When Y₆Ni₂Pt in P-62m, no. 189 is calculated with DFT-r2SCAN, the total magnetic moment per atom is 0.00 μ_B/atom.
We ran r²SCAN+U on Mn₂Ge₃O₈ in P4₃32, no. 212 and found that its total magnetic moment per atom is 0.00 μ_B/atom.
When Fe₅Zn₃ in Cmmm, no. 65 is calculated with DFT-r2SCAN, the total magnetic moment per atom is 1.66 μ_B/atom.
We ran DFT-r2SCAN on Ta₂Ru₃Cd in P4/mmm, no. 123 and found that its total magnetic moment per atom is 0.00 μ_B/atom.
When Rb₃LaSb₂O₆ in P-3m1, no. 164 is calculated with DFT-r2SCAN, the total magnetic moment per atom is 0.00 μ_B/atom.
When AgAl in P-6m2, no. 187 is calculated with DFT-r2SCAN, the total magnetic moment per atom is 0.00 μ_B/atom.
When strontium orthogermanate in P2₁/c, no. 14 is calculated with r²SCANh, the total magnetic moment per atom is 0.00 μ_B/atom.
We ran r²SCANh on Cu₂HgIn₂S₅ in Cm, no. 8 and found that its total magnetic moment per atom is 0.00 μ_B/atom.
When HoNiSb₂ in P4/nmm, no. 129 is calculated with DFT-r2SCAN (remark: 4f moments left out), the total magnetic moment per atom is 0.00 μ_B/atom.
When In₂GaP₃ in I-4m2, no. 119 is calculated with DFT-r2SCAN, the total magnetic moment per atom is 0.00 μ_B/atom.
When AgHg2InS4 in I-42m is calculated with r²SCAN+rVV10, the total magnetic moment per atom is 0.00 μ_B/atom.
When Cu8Ti15SbO40 in P1 is calculated with DFT-r2SCAN (remark: the magnetic order is undecided), the total magnetic moment per atom is 0.08 μ_B/atom.